[r2SCAN ΔSCF on r2SCAN+rVV10 geometries] clean Si-Co-Si trilayer-terminated CoSi2(111), surface Co atom (bonded to 7 Si, and to C of the adsorbate; 0.3 Å below the adsorbate-free surface's top heavy atom) beside reacted Mo(CO)6 (split into C5MoO5 (on Co and Si) and CO (on Co)), θ = 0.91 nm⁻² (remark: its lab check passed, but had no case like this; its calibration, in a metal, may not carry over; other products may be lower): Co 2p3/2 BE (vs. E_F, one-point calibration to experiment) = 779.08 eV
[PBEsol ΔSCF on r2SCAN+rVV10 geometries] uncovered (0001) face of cobalt, surface Co atom (bonded to 9 Co, and to N of the adsorbate; level with the adsorbate-free surface's top heavy atom; one of 2 alike) beside reacted NF3 (split into N (on Co) and 3 × F (on Co)), θ = 1.19 nm⁻² (remark: its lab check passed, but had no case like this; its calibration, in a metal, may not carry over; other products may be lower; about the mean of a spin-split line): Co 2p3/2 BE (vs. E_F, one-point calibration to experiment) = 778.52 eV